compound, symmetry, case, functional, result
Sr2MnGeO6, Fm-3m, -, r²SCAN+rVV10, average volume per atom 11 Å³/atom
tetragonal Ag5BiF8, I-4m2, -, r2SCAN, formation energy from the elements -1.6 eV atom⁻¹
Sc3Zr4Pd4, I4/mmm, (001) surface, r2SCAN, workfunction 3.6 eV
triclinic Tl2WO4 (thallium tungstate), P-1, -, r²SCAN+U, average volume per atom 18 Å³/atom
rhombohedral Ga5Se7, R-3, -, r²SCAN+rVV10, average volume per atom 25 Å³/atom
rhombohedral Li13Zn4N7, R3m, -, r2SCAN, net magnetization 0.0 μB/atom
tetragonal MoPt5Si(1 1 2) surface, P4/mmm, -, r2SCAN, workfunction 5.3 eV
monoclinic ZnInGeAs3(0 1 0) surface, Cm, -, r²SCAN+rVV10, surface energy σ 0.7 J/m²
triclinic CuV2O6 (copper metavanadate), P-1, -, r²SCAN+U, calculated minimum direct energy gap 1.72 eV
monoclinic Y4Zr5W2C8, C2/m, -, r2SCAN, maximum local magnetic moment 0.06 Bohr magnetons; saturation magnetisation μ_0M_s 0.00 T; abs((N_↑ − N_↓)/(N_↑ + N_↓)) at EF 0.00 %
tetragonal V3ON3, I-4, -, r2SCAN, average volume per atom 10 Å³/atom
Sr2Cu2ZrSe5, C2/m, (31-1) surface, r2SCAN, surface energy σ 0.4 J/m²